Computed values

cyclopentadiene adsorbed on Al/Ru-terminated RuAl(110)
functional: rev-vdW-DF2
shortest bond from adsorbate C to surface Ru: 2.21 Å
longest C-C bond length within the adsorbate: 1.53 Å

CH3* on CO-precovered Ru(0001), 9.8 CO nm⁻², cell cross-section 1.02 nm^2
functional: rev-vdW-DF2
shortest bond from adsorbate C to surface Ru: 2.33 Å
C-H bond length within the adsorbate: 1.11 Å